Simulation summary

Mg3MoO6 (R-3), (11-20) surface by r2SCAN+rVV10 (remark: from the mean of two faces 0.6 eV apart; about 0.7 eV less on a face of like energy) → semilocal EA 3.98 eV, ionization potential (semilocal DFT) 6.80 eV